Calculated properties

crystal	symmetry	theory	frequency of the lowest Γ-point optical mode (negative values denote imaginary frequencies) [1/cm]
Zn4Bi3Sb	P-6m2	MACE-MPA-0 (machine-learned potential)	27.83
Ga4O4TeSe	Cmmm	SevenNet-l3i5 (machine-learned potential)	-152.2